DFT results

Calculations on the (010) surface of La4PSe3 (space group Cmmm) (ending in La2PSe over La) with r2SCAN+rVV10 yield a work function φ of 2.5 eV.

Calculations on the (110) face of stannite Cu2CdSnSe4 (space group I-42m) (terminated by CdSnSe2 over Cu2Se2) with DFT-r2SCAN yield a work function φ of 5.2 eV.

Calculations on the (01-12) face of beta-YAl3 (terminated by 2 Al over YAl) with DFT-r2SCAN yield a work function φ of 4.2 eV.

Calculations on the (0001) surface of NdAuSn (space group P63mc) (ending in half a plane of Nd over Sn) with DFT-r2SCAN yield a work function φ of 2.6 eV.

With DFT-r2SCAN, we obtain for the (111) face of full-Heusler Ni2ZrGa (terminated by half a plane of Ni over Ga) a work function φ of 4.5 eV.

Calculations on the (10-10) face of hexagonal ZrRuP (terminated by Zr over P) with DFT-r2SCAN yield a work function φ of 3.6 eV.

With DFT-r2SCAN, we obtain for the (101) face of Fe1 Nb4 Si1 (space group P4/mcc) (terminated by 2 Nb over FeSi) a work function φ of 4.0 eV.

Calculations on the (0001) face of Hf2SnC MAX phase (space group P63/mmc) (terminated by Hf over C) with DFT-r2SCAN yield a work function φ of 4.7 eV.

With DFT-r2SCAN, we obtain for the (110) face of Be5 Pd1 (space group F-43m) (terminated by half a plane of Be over PdBe3) a work function φ of 4.5 eV.

Calculations on the (110) surface of Ba7Al4Sb9 (space group Pmmn) (ending in Ba over Sb) with r2SCAN+rVV10 yield a work function φ of 2.8 eV.

Calculations on the (01-12) face of Chevrel-phase YMo6Se8 (terminated by Se over half a plane of Se and Mo) with DFT-r2SCAN yield a work function φ of 5.1 eV.

With DFT-r2SCAN, we obtain for the (510) face of Co3 Ni7 (space group C2/m) (terminated by Co3 Ni7 over Co3 Ni7) a work function φ of 4.9 eV.